Calculated properties

ordered Sn0.5Ge0.5O2 (Cmmm) / GGA-PBEsol / hole mass (harmonic mean over directions) 1.341 m_e
Rb2Pb2AsBi (P3m1) / LAK / onset of strong absorption (10 per μm) 1.045 eV / reflectance at 589 nm 35.90 % / refractive index at 589 nm 3.424 / extinction coefficient at 589 nm 1.339 / refractive index at 193 nm 0.789 / extinction coefficient at 193 nm 1.183